Calculations on the Ta_Mo substitutional defect at the (112) symmetric [1$\bar{1}$0]-tilt grain boundary in C11b MoSi$_2$ (solute at the most compressed Mo site of the GB, 1 atom per 0.82 nm²) with r2SCAN meta-GGA (remark: not checked against measurements) yield an impurity segregation energy with respect to a substitutional lattice site in bulk MoSi$_2$ (negative if bound) of -0.02 eV.